Computed values

NbTe4 (space group P4/mcc) by r2SCAN+rVV10 → CIE 1976 lightness 72, a* coordinate in CIELAB color space -1, b* -1, CIELAB chroma C* 1
TlCr2SnO8 (space group C2/m) by r2SCAN+U → Tl-6s N(EF) per eV per Tl atom 0.004, Tl-6p N(EF) per eV per Tl atom 0.056, Cr-3d N(EF) per eV per Cr atom 0.71, Sn-5s N(EF) per eV per Sn atom 0.015, Sn-5p N(EF) per eV per Sn atom 0.040, O-2p N(EF) per eV per O atom 0.14
DyZn2 (space group Imma) by DFT-r2SCAN → elastic modulus c11 156 GPa, elastic modulus c12 36.3 GPa, elastic modulus c13 50.4 GPa, elastic modulus c22 125 GPa, elastic modulus c23 51.2 GPa, elastic modulus c33 111 GPa
C3H8INO2 (space group P2_1/c) by r2SCAN+rVV10 → hull distance 115 meV per atom, crystal binding energy relative to isolated atoms 4.10 eV atom⁻¹, ρ_calc 2.10 g/cm³, SOC-corrected formation energy -0.510 eV atom⁻¹
AgNO3 phase II by DFT-r2SCAN → elastic modulus c11 32.7 GPa, elastic modulus c12 27.7 GPa, elastic modulus c13 32.1 GPa, elastic modulus c22 49.2 GPa, elastic modulus c23 37.2 GPa, elastic modulus c33 66.6 GPa
Ag6AuZn2 (space group C2/m) by DFT-r2SCAN → Ag-4d N(EF) per eV per Ag atom 0.035, Au-5d N(EF) per eV per Au atom 0.065, Zn-3d N(EF) per eV per Zn atom 0.005
La2ZrIr3Ge4 (space group P-4m2) by DFT-r2SCAN → Bader partial charge averaged over La sites 1.60 e, Bader partial charge averaged over Zr sites 1.50 e, Bader partial charge averaged over Ir sites -1.33 e, Bader partial charge averaged over Ge sites -0.17 e
Sr2AuIn7 (space group P-4m2) by DFT-r2SCAN → average volume per atom 27.8 Å³/atom
Y2Pd4SnGe3 (space group P-4m2) by DFT-r2SCAN → Bader partial charge averaged over Y sites 1.79 e, Bader partial charge averaged over Pd sites -0.85 e, Bader partial charge averaged over Sn sites 0.35 e, Bader partial charge averaged over Ge sites -0.17 e
Ta4NiSi (space group P4/mcc) by DFT-r2SCAN → Vzz(Ta) 9.86 ×10²¹ V/m², EFG asymmetry (Ta) 0.33, Ta NQCC (absolute value) 756 MHz, highest NQR transition frequency for Ta 160 MHz, Vzz(Ni) 5.06 ×10²¹ V/m², EFG asymmetry (Ni) 0.00
Ca2Au3Ga (space group Cm) by DFT-r2SCAN → ε′(633 nm) -4.9, absorptive part ε2 of the complex permittivity for 633 nm light 12
C11H17ClPd (space group P-1) by r2SCAN + SOC → valence-band spin splitting 0.00 meV, valence-band spin-splitting coefficient α 0.00 eV Å, conduction band spin-splitting energy 0.00 meV, conduction band spin splitting parameter αc 0.00 eV Å
Sr2Rh4ZnGa3 (space group P-4m2) by DFT-r2SCAN → 400–700 nm absorption cross section per volume of a sphere in water in the small-particle limit 21 μm²/μm³, 700–1350 nm absorption cross section per volume of a sphere in water in the small-particle limit 5.3 μm²/μm³
ScHfFeCo (space group F-43m) by DFT-r2SCAN → interband imaginary permittivity ε″ at 3 eV 17, interband imaginary permittivity ε″ at 5 eV 11
La2Ni2O5 (space group C2/c) by r2SCAN+U → oxygen 2p occupation number per atom 4.9, normalized first moment of the occupied O 2p projected density of states about the VBM -2.80 eV
Dy5Ru19P12 (space group P-62m) by DFT-r2SCAN → plasma frequency 2.04 eV, rms electron group velocity at EF 2.40 ×10⁵ m/s, ρλ 30.2 ×10⁻¹⁶ Ω m², lowest free-carrier plasma energy 1.29 eV, max. plasma freq. 3.02 eV, best-axis ρλ 14.0 ×10⁻¹⁶ Ω m²
LiBiZnF6 (space group P-31c) by DFT-r2SCAN → electron effective mass 0.76 m_0
Ti2CBi (space group R-3m) by DFT-r2SCAN → bismuth 6p occupation number per atom 3.5, centroid of the occupied Bi 6p PDOS (EF = 0) -3.73 eV
LaSc5Ir4 (space group P4/mmm) by DFT-r2SCAN → plasma frequency 2.84 eV, rms electron group velocity at EF 4.31 ×10⁵ m/s, ρλ 29.2 ×10⁻¹⁶ Ω m², lowest free-carrier plasma energy 1.38 eV, max. plasma freq. 3.33 eV, best-axis ρλ 21.5 ×10⁻¹⁶ Ω m²
FrNaSO4 (space group P2_1/m) by DFT-r2SCAN → enthalpy of formation -1.96 eV atom⁻¹
ScMgNiPd (space group F-43m) by DFT-r2SCAN → shear elastic modulus 35.3 GPa, Young's modulus of elasticity 95.7 GPa, Poisson's ratio σ 0.35, ρ_calc 6.15 g/cm³, incompressibility K 109 GPa, universal anisotropic index 0.89
LiAmSiO4 (space group P2_1/c) by DFT-r2SCAN → maximum sphere-projected spin moment 5.45 Bohr magnetons, splitting between spin-up and spin-down bands averaged over the top 1 eV of filled states 0.003 eV, mean spin-splitting energy over the first 1 eV of the unoccupied bands 0.004 eV, ΔE (lowest non-altermagnetic order minus lowest altermagnetic order) 0.1 meV per magnetic atom
ScPt5Al (space group P4/mmm) by DFT-r2SCAN → unscreened Drude plasma frequency ħω_p 4.90 eV, smallest principal Drude plasma energy ħω_p 4.22 eV, lowest bulk plasmon energy 21.66 eV, percentage of solar radiation absorbed by an opaque slab 41 %, T_lum (film thickness 10 nm) 15 %, spectral width of the indefinite-permittivity range 0.00 eV
ScNiGaN (space group P4/nmm) by DFT-r2SCAN → D(EF) 0.35 per eV per atom
MnNi4Al3 (space group R-3m) by DFT-r2SCAN → elastic modulus c11 308 GPa, elastic modulus c12 121 GPa, elastic modulus c13 81.9 GPa, elastic modulus c33 344 GPa, elastic modulus c44 56.1 GPa, elastic modulus c14 -55.1 GPa
VMnIr6 (space group P4/mmm) by DFT-r2SCAN → magnetic moment 0.38 μ_B/atom
HgInF6 (space group P-1) by DFT-r2SCAN → hole effective mass along a direction 24° from [1−1−1] 1.9 m_0, hole effective mass along a direction 11° from [110] 8.9 m_0, hole effective mass along a direction 2° from [1−11] 9.9 m_0
As3Se2 (space group R-3m) by r2SCAN+rVV10 → interband imaginary permittivity ε″ at 3 eV 27, interband imaginary permittivity ε″ at 5 eV 7.6
C7H6ClFN2S (space group P-1) by r2SCAN+rVV10 → electron mass 10° off the a-axis 2.2 m_0, electron effective mass me* (5° off the b-axis) 5.5 m_0, electron effective mass at 6° from c* 17 m_0
AgAu2Zn (space group Immm) by DFT-r2SCAN → ε′(633 nm) -16, absorptive part ε2 of the complex permittivity for 633 nm light 7.6
ordered Hf0.25Zr0.75Mo2 (space group R3m) by DFT-r2SCAN → unscreened Drude plasma frequency ħω_p 5.02 eV, smallest principal Drude plasma energy ħω_p 4.92 eV, lowest bulk plasmon energy 10.44 eV, percentage of solar radiation absorbed by an opaque slab 36 %, T_lum (film thickness 10 nm) 11 %, spectral width of the indefinite-permittivity range 0.00 eV
Zr2Co5B4 (space group Fmmm) by DFT-r2SCAN → plasma frequency 3.18 eV, rms electron group velocity at EF 3.12 ×10⁵ m/s, ρλ 16.7 ×10⁻¹⁶ Ω m², lowest free-carrier plasma energy 2.91 eV, max. plasma freq. 3.43 eV, best-axis ρλ 15.5 ×10⁻¹⁶ Ω m²